DFT results

Compound	Case	Functional	Remark	Electron affinity χ of the positively poled surface, referenced to the bulk conduction band minimum [eV]	χ (bulk CBM, P⁻ surface) [eV]
a free-standing (111) film of 5 cation layers cut from polar orthorhombic (Pca21) ZrO2	polar axis c, with 4 × (O replaced by NH) on each face per 46 Å² cell	r2SCAN+rVV10	not checked against measurements; sensitive to the arrangement of H; the k-mesh can miss a band edge	0.46	1.74
a free-standing (101) film of 6 cation layers cut from polar orthorhombic (Pca21) Hf0.5Zr0.5O2	polar axis c, Hf and Zr in alternate planes, with 1 × (OH⁻ added on the positive face and H⁺ added on the negative face) per 37 Å² cell	r2SCAN+rVV10	not checked against measurements; sensitive to the arrangement of H; the k-mesh can miss a band edge	1.79	1.75
Pca2_1 HfO₂ (111) slab in vacuum (5 cation layers)	[001] polar axis, nitrogen replacing surface oxygen, 1 × (2 N for 3 O) per face per 45 Å²	r2SCAN+rVV10	not checked against measurements; the k-mesh can miss a band edge	1.95	2.71